Computed values

- Au<sub>2</sub>AgTeSe<sub>3</sub>I (Cm), uniaxial ε_[001] = +3%, ε<sub>⊥</sub> = 0: RS-DDH theoretical VBM–CBM gap 1.26 eV
- Zn<sub>2</sub>CuAg (P4/mmm): HSE03 theoretical VBM–CBM gap 0.00 eV
- Mn<sub>2</sub>GeSe<sub>4</sub> (Cmmm), fixed Mn<sub>2</sub>SnSe<sub>4</sub> cell: HSE06 hybrid DFT (remark: doubtful) theoretical VBM–CBM gap 0.54 eV
- RbK2Ag3Sb2 (R-3m): HSE06 hybrid DFT theoretical VBM–CBM gap 1.72 eV
- Y<sub>2</sub>TeSeF<sub>2</sub> (C2/m): DD-RSH-CAM theoretical VBM–CBM gap 1.94 eV
- Sn<sub>2</sub>YCa (Amm2): DFT-LDA theoretical VBM–CBM gap 0.00 eV
- NaK<sub>3</sub>Cl<sub>4</sub> (Cmmm): mTASK theoretical VBM–CBM gap 10.40 eV
- Y<sub>2</sub>CaO<sub>4</sub> (Fd-3m): HSE06 hybrid DFT theoretical VBM–CBM gap 5.80 eV